DFT results

GGA-PBEsol predicts that Lu2Pd2Ge in Immm, No. 71 (remark: without LO-TO splitting) has a top optical phonon of 228 cm-1.